RPBE//rev-vdW-DF2 predicts that Ti(N(CH3)2)2Cl2 adsorbed on Al-terminated γ-TiAl(110) precovered with 7.3 CH3 per nm² (1.37 nm² cell) (remark: a rough estimate, and no saddle; the path's top lies elsewhere) has an energy to press the molecule through the layer, relative to the gas of 4.54 eV.
optB88-vdW//rev-vdW-DF2 predicts that Al(C2H5)3 adsorbed on the Al/Ni-terminated (110) surface of NiAl at an acetylacetonate precoverage of 2.4 nm⁻² (1.64 nm² cell, acac: acetylacetonate) (remark: a rough estimate, and no saddle; the path's top lies elsewhere) has an energy to press the molecule through the layer, relative to the gas of 0.45 eV.
r2SCAN+rVV10//rev-vdW-DF2 predicts that Si2H6 adsorbed on Ni/Si-terminated NiSi(111) precovered with 1.9 dmap per nm² (1.54 nm² cell, dmap: 1-dimethylamino-2-propoxide) (remark: the layer has a lower arrangement that the search missed; a rough estimate, and no saddle) has an energy to press the molecule through the layer, relative to the gas of 0.54 eV.
rev-vdW-DF2 gives Al(C2H5)3* on Al-terminated Al3Ti(110) precovered by CH3* at 7.1 nm⁻² (A = 1.4 nm²) (remark: the layer has a lower arrangement that the search missed; the search may have missed a lower arrangement of the layer; the layer is metastable; a rough estimate, and no saddle; the path's top lies elsewhere) an energy to press the molecule through the layer, relative to the gas of 0.91 eV.